formula & symmetry & case & theory & result \\
\hline
monoclinic TlSbSe$_2$ & C2/c & carriers: both & HSE06 with spin-orbit coupling where it matters, at 300 K & density-of-states mass of the electrons in HSE06 1.02 mₑ; density-of-states mass of the holes in HSE06 1.47 mₑ \\
trigonal In$_3$Li$_2$NaSe$_3$S$_3$ & P31m & - & HSE06 with spin-orbit coupling where it matters, at 300 K & density-of-states mass of the electrons in HSE06 1.62 mₑ \\
tetragonal Ba$_2$GeSb$_4$S$_{10}$ & P4$_2$/mbc & - & HSE06 with spin-orbit coupling where it matters, at 300 K & density-of-states mass of the electrons in HSE06 0.43 mₑ \\
trigonal ZnSrO$_2$ & P3m1 & - & HSE06 with spin-orbit coupling where it matters, at 300 K & density-of-states mass of the electrons in HSE06 0.34 mₑ \\